Simulation summary

| compound | method | remark | dielectric layer mass density [g/cm^3] | high-frequency dielectric constant of the insulator |
|---|---|---|---|---|
| interface between Dy0.7Ta0.3O1.54N0.17 and GaAs | r²SCAN | a learned potential made the glass; this method failed its lab check | 8.126 | 4.046 |
| interface between MgO and AlGaAs2 | r²SCAN | a learned potential made the glass; this method failed its lab check | 2.906 | 2.899 |
| interface between B0.6Ta0.4O1.9 and 1L-MoSe2 | r²SCAN | a learned potential made the glass; this method failed its lab check | 4.281 | 2.887 |
| interface between Ta0.6Si0.4O1.4N0.6 and 4H-SiC | r²SCAN | a learned potential made the glass | 5.778 | 4.010 |
| amorphous Si0.8Ta0.2O2.1 on 4H-SiC | r²SCAN | a learned potential made the glass | 3.264 | 2.460 |
| amorphous In0.8Ta0.2O1.7 on AlGaAs2 | r²SCAN | a learned potential made the glass; this method failed its lab check | 6.940 | 4.196 |
| interface between Ca0.8B0.2O1.1 and GaN | r²SCAN | a learned potential made the glass | 2.737 | 2.971 |
| interface between Zr0.7La0.3O1.85 and InAlAs2 | r²SCAN | a learned potential made the glass; this method failed its lab check | 5.411 | 4.270 |
| interface between Lu0.6Si0.4O1.7 and 4H-SiC | r²SCAN | a learned potential made the glass | 6.482 | 3.036 |
| interface between B0.5La0.5O0.91N0.39 and GaN | r²SCAN | a learned potential made the glass | 4.770 | 3.831 |
| interface between Be0.9Ba0.1O0.86N0.1 and 1L-MoSe2 | r²SCAN | a learned potential made the glass; this method failed its lab check | 3.067 | 2.891 |
| interface between MgTiO3 and GaN | r²SCAN | a learned potential made the glass | 3.357 | 3.924 |
| amorphous Sc0.6Ta0.4O1.9 on 4H-SiC | r²SCAN | a learned potential made the glass | 5.286 | 3.928 |
| interface between Ta0.7Y0.3O1.6N0.4 and GaN | r²SCAN | a learned potential made the glass | 7.121 | 4.600 |
| interface between Ta0.9Al0.1O2.06N0.23 and GaN | r²SCAN | a learned potential made the glass | 6.798 | 4.043 |
| interface between Pr2Si2O7 and GaP | r²SCAN | a learned potential made the glass; this method failed its lab check | 4.643 | 3.171 |
| interface between Ta0.7Pr0.3O2.2 and GaN | r²SCAN | a learned potential made the glass | 7.205 | 4.013 |
| amorphous Zr0.6Ge0.4O2 on 4H-SiC | r²SCAN | a learned potential made the glass | 4.411 | 3.537 |
| interface between Hf0.8Y0.2O1.16N0.5 and 1L-WSe2 | r²SCAN | a learned potential made the glass; this method failed its lab check | 8.678 | 4.968 |
| interface between AlNdO3 and 4H-SiC | r²SCAN | a learned potential made the glass | 5.131 | 3.406 |
| amorphous Al0.6Zr0.4O1.7 on 4H-SiC | r²SCAN | a learned potential made the glass | 4.009 | 3.429 |
| interface between Y0.6Si0.4O1.7 and SiGe | r²SCAN | a learned potential made the glass; this method failed its lab check | 4.061 | 3.127 |
| amorphous Ga0.9Sc0.1O1.5 on 4H-SiC | r²SCAN | a learned potential made the glass | 4.796 | 3.409 |
| interface between Ge0.5Hf0.5O1.45N0.36 and GaN | r²SCAN | a learned potential made the glass | 6.489 | 3.763 |
| interface between Si0.8Ga0.2O1.9 and Ge | r²SCAN | a learned potential made the glass; this method failed its lab check | 2.540 | 2.227 |
| interface between Be0.9Si0.1O1.1 and GaN | r²SCAN | a learned potential made the glass | 2.351 | 2.562 |
| interface between Ti0.6Er0.4O1.8 and GaN | r²SCAN | a learned potential made the glass | 5.672 | 4.333 |
| amorphous Lu0.7Si0.3O1.65 on GaN | r²SCAN | a learned potential made the glass | 7.201 | 3.179 |
| interface between Si0.6Sc0.4O1.8 and 4H-SiC | r²SCAN | a learned potential made the glass | 2.682 | 2.716 |
| interface between MgSiO3 and 1L-MoS2 | r²SCAN | a learned potential made the glass; this method failed its lab check | 2.592 | 2.401 |
| interface between SmTaO4 and GaN | r²SCAN | a learned potential made the glass | 7.445 | 3.973 |
| interface between Ta0.9La0.1O2.4 and GaSb | r²SCAN | a learned potential made the glass; this method failed its lab check | 7.070 | 4.065 |